{"formula": "HfZrTi2S8 (hafnium zirconium titanium sulfide)", "sg": "Cmm2", "xc": "revTPSS", "remark": "doubtful: the gap is so narrow that the bands may be inverted", "m_e* [mₑ]": 0.33}
{"formula": "Bi2FeAlO6 (bismuth iron aluminum oxide)", "sg": "Pmm2", "case": "-1% biaxial strain in the (001) plane", "xc": "r2SCAN+rVV10", "remark": "not the ground state; doubtful", "m_e* [mₑ]": 2.74}